Computed values

We ran SevenNet-0 (machine-learned potential) on NaCl-type CaSe and found that its atomic volume is 26.5 A^3/atom.